DFT results

According to r²SCAN, Rh<sub>3</sub>W(001) surface [Pmmn] (4.7 Å film) has a workfunction of 5.00 eV.

At the HSE06 level, P<sub>2</sub>TiW(10-10) surface [P-3m1] (11.0 Å film) shows a workfunction of 4.62 eV.

At the optPBE-vdW level, Ba<sub>2</sub>NiPt(11-20) surface [R3m] (8.6 Å film) shows a workfunction of 2.78 eV.

According to PBEsol, Al substituting for Sn (site 2 of 4) in a sheet of HfSn4SSe9 (12.5% Al) (remark: doubtful) has a workfunction of 5.93 eV.

According to r²SCAN, the (010) surface of Pd4Te [Fdd2] (13.2 Å film) has a workfunction of 4.69 eV.

At the r²SCAN level, NiSi<sub>2</sub>Ta<sub>2</sub>(001) surface [C2/m] (8.0 Å film) shows a workfunction of 4.10 eV.

At the r²SCAN level, In<sub>2</sub>Ti(100) surface [Cmmm] (8.5 Å film) shows a workfunction of 4.33 eV.

According to HSE06, CuNiYZn(11-20) surface [R3m] (4.1 Å film) has a workfunction of 3.91 eV.

At the HSE06 level, Ga<sub>2</sub>MgPt<sub>2</sub>Zn<sub>2</sub>(11-20) surface [R-3m] (6.5 Å film) shows a workfunction of 4.45 eV.

At the r²SCAN level, a (101) slab of CuNb<sub>2</sub> (about 8 Å thick, with Ag for the outermost Cu) shows a workfunction of 4.21 eV.

According to r²SCAN, Ca<sub>3</sub>Zn(100) surface [Pnma] (7.9 Å film) has a workfunction of 2.48 eV.

According to r²SCAN, GeMnSc(10-10) surface [P-62m] (11.3 Å film) (remark: doubtful) has a workfunction of 3.23 eV.